First-principles data

ordered Ge₀.₅Si₀.₅O₂ [Pmn2₁], +2.4% biaxial strain in the (001) plane / rigid-ion Morse (force field) / volume 9.1 Å³/atom